First-principles data

When tetragonal MgAg₂ZrSe₄ (I4̄, tetragonal) ((001) biaxial strain, ε = +3.6%) is calculated with HSE06, the theoretical band gap is 2.50 eV.
We ran PBEsol+DMFT on tetragonal Fe₂PtPdNi₂ (P4/mmm, tetragonal) and found that its largest lasting moment of a d shell in the paramagnet is 2.645 μB and its largest instantaneous moment of a d shell is 2.838 μB.